Simulation summary

Formula  Case  Theory  Remark  Result
interstitial molecular O2 in amorphous indium gallium oxide (In:Ga = 1:5)  EF = EC, O2 gas reference  DFT-HSE06  a learned potential made the glass; not checked against measurements, and a related check on crystals missed; without dispersion  standard deviation over sites beside voids of the formation energy (charge 0) 0.30 eV; standard deviation over sites beside voids of the formation energy (charge -1) 0.32 eV; standard deviation over sites beside voids of the formation energy (charge -2) 0.34 eV
interstitial molecular O2 in amorphous gallium zinc oxide (Ga:Zn = 1:2)  EF = EC, O2 gas reference  HSE06 (relaxed in HSE06)  a learned potential made the glass; not checked against measurements, and a related check on crystals missed; without dispersion  standard deviation over sites beside voids of the formation energy (charge 0) 0.32 eV; standard deviation over sites beside voids of the formation energy (charge -1) 0.39 eV; standard deviation over sites beside voids of the formation energy (charge -2) 0.37 eV
an interstitial N2 molecule in amorphous Ga-Zn oxide (Ga:Zn = 1:5)  Fermi level at the conduction band minimum, against N2 gas  HSE06 (relaxed in HSE06)  a learned potential made the glass; not checked against measurements; without dispersion  standard deviation over sites beside voids of the formation energy (charge 0) 0.38 eV
absorbed moisture (a single H2O, molecular or as two -OH groups) in amorphous indium-gallium-zinc oxide with a metal atom ratio of 1:2:1  Fermi level at the conduction band minimum, against water vapour  HSE06 (relaxed in HSE06)  a learned potential made the glass; not checked against measurements, and a related check on crystals missed; without dispersion  standard deviation over sites beside voids of the formation energy (charge 0, as two hydroxyls) 0.33 eV; standard deviation over sites beside voids of the formation energy (charge 0, as a whole molecule) 0.23 eV